CuLiO₂ (C2/m) by r2SCAN meta-GGA => rms displacement at 298 K (Li, a) 0.131 Å, rms displacement at 298 K (Li, b) 0.124 Å, rms displacement at 298 K (Li, c) 0.112 Å, rms displacement at 298 K (Cu, a) 0.085 Å, rms displacement at 298 K (Cu, b) 0.059 Å, rms displacement at 298 K (Cu, c) 0.071 Å
Pt₃CoO₆ (Cmmm) by r2SCAN+U => rms displacement at 298 K (O, a) 0.065 Å, rms displacement at 298 K (O, b) 0.066 Å, rms displacement at 298 K (O, c) 0.067 Å
YCu2 (Imma) by r2SCAN meta-GGA => rms displacement at 298 K (Y, a) 0.105 Å, rms displacement at 298 K (Y, b) 0.103 Å, rms displacement at 298 K (Y, c) 0.100 Å, rms displacement at 298 K (Cu, a) 0.096 Å, rms displacement at 298 K (Cu, b) 0.127 Å, rms displacement at 298 K (Cu, c) 0.100 Å
beta-SrNH by r2SCAN meta-GGA => rms displacement at 298 K (Sr, a) 0.088 Å, rms displacement at 298 K (Sr, b) 0.096 Å, rms displacement at 298 K (Sr, c) 0.107 Å, rms displacement at 298 K (N, a) 0.103 Å, rms displacement at 298 K (N, b) 0.106 Å, rms displacement at 298 K (N, c) 0.127 Å